Simulation summary

Formula, Symmetry, Case, Theory, Result
Sr2PtTiO6, #87, O self-interstitial, "the study of a defect (r2SCAN, against HSE06's band edges)", "defect's formation energy in mid-gap, under the growth that favours it 2.58 eV; interstitial's formation energy in mid-gap, from its element 1.75 eV"
anatase TiO2, I41/amd, interstitial Na, "the study of a defect (r2SCAN, against HSE06's band edges)", "defect's formation energy in mid-gap, under the growth that favours it -0.16 eV; interstitial's formation energy in mid-gap, from its element -1.60 eV"
Ag2GeSe2S, #36, Pd at an interstitial site, "the study of a defect (r2SCAN+rVV10, against HSE06's band edges)", "defect's formation energy in mid-gap, under the growth that favours it 0.87 eV; interstitial's formation energy in mid-gap, from its element 0.22 eV"
BN, F-43m, Hg on B's site, "the study of a defect (r2SCAN, against HSE06's band edges)", "defect's formation energy in mid-gap, under the growth that favours it 12.97 eV"
BeSnAsP, #9, substitutional Na on the Be site, "the study of a defect (r2SCAN, against HSE06's band edges)", "defect's formation energy in mid-gap, under the growth that favours it 2.24 eV"
Sr4Ti3O10, I4/mmm, Cs on Sr's site, "the study of a defect (r2SCAN, against HSE06's band edges)", "defect's formation energy in mid-gap, under the growth that favours it 1.69 eV"
Bi4O4Se3, #38, substitutional N on the O site, "the study of a defect (r2SCAN, against HSE06's band edges)", "defect's formation energy in mid-gap, under the growth that favours it 2.27 eV; defect's formation energy in mid-gap on its cheapest site, under the growth that favours it 2.27 eV"
Bi2MoO6, Pca21, Cr on Bi's site, "the study of a defect (r2SCAN, against HSE06's band edges)", "defect's formation energy in mid-gap, under the growth that favours it 1.25 eV"
Ca3Si2O7, P21/c, interstitial S, "the study of a defect (r2SCAN, against HSE06's band edges)", "defect's formation energy in mid-gap, under the growth that favours it 2.69 eV; interstitial's formation energy in mid-gap, from its element 2.34 eV"
BiS2, #12, substitutional Sn on the S site, "the study of a defect (r2SCAN+rVV10, against HSE06's band edges)", "defect's formation energy in mid-gap, under the growth that favours it 2.66 eV"
Y2Mo3O12, #32, substitutional Pt on the Y site, "the study of a defect (r2SCAN, against HSE06's band edges)", "defect's formation energy in mid-gap, under the growth that favours it 2.16 eV"
BeP2, #15, substitutional Li on the Be site, "the study of a defect (r2SCAN, against HSE06's band edges)", "defect's formation energy in mid-gap, under the growth that favours it 1.39 eV"
PtN2, #205, substitutional Cr on the Pt site, "the study of a defect (r2SCAN, against HSE06's band edges)", "defect's formation energy in mid-gap, under the growth that favours it -0.38 eV"
PdSe2, #15, F at an interstitial site, "the study of a defect (r2SCAN, against HSE06's band edges)", "defect's formation energy in mid-gap, under the growth that favours it 1.39 eV; interstitial's formation energy in mid-gap, from its element -0.82 eV"
YSc3O6, #206, substitutional Mn on the Y site, "the study of a defect (r2SCAN, against HSE06's band edges)", "defect's formation energy in mid-gap, under the growth that favours it 0.39 eV"
CdO, #225, Cl at an interstitial site, "the study of a defect (r2SCAN, against HSE06's band edges)", "defect's formation energy in mid-gap, under the growth that favours it 4.86 eV; interstitial's formation energy in mid-gap, from its element 3.48 eV"
ordered In0.875Al0.125Sb, #216, substitutional Cu on the In site, "the study of a defect (r2SCAN+rVV10, against HSE06's band edges)", "defect's formation energy in mid-gap, under the growth that favours it 1.19 eV; defect's formation energy in mid-gap on its cheapest site, under the growth that favours it 1.19 eV"
monoclinic Cu2SiS3, #9, substitutional Fe on the Si site, "the study of a defect (r2SCAN, against HSE06's band edges)", "defect's formation energy in mid-gap, under the growth that favours it 0.23 eV"
As2Te2Se, #166, substitutional Bi on the Te site, "the study of a defect (r2SCAN+rVV10, against HSE06's band edges)", "defect's formation energy in mid-gap, under the growth that favours it 0.78 eV"
BiCoC3O3, #141, substitutional As on the O site, "the study of a defect (r2SCAN+rVV10, against HSE06's band edges)", "defect's formation energy in mid-gap, under the growth that favours it 3.18 eV"
BeZnGe2As4, #121, Ga at an interstitial site, "the study of a defect (r2SCAN, against HSE06's band edges)", "defect's formation energy in mid-gap, under the growth that favours it 2.91 eV; interstitial's formation energy in mid-gap, from its element 2.41 eV"
ecandrewsite (ZnTiO3), -, H at an interstitial site, "the study of a defect (r2SCAN, against HSE06's band edges)", "defect's formation energy in mid-gap, under the growth that favours it 0.44 eV"
chalcopyrite CuBSe2, #122, substitutional Si on the Se site, "the study of a defect (r2SCAN, against HSE06's band edges)", "defect's formation energy in mid-gap, under the growth that favours it 2.70 eV"
tetragonal CdP2, -, Ni at an interstitial site, "the study of a defect (r2SCAN, against HSE06's band edges)", "defect's formation energy in mid-gap, under the growth that favours it 1.48 eV; interstitial's formation energy in mid-gap, from its element 0.74 eV"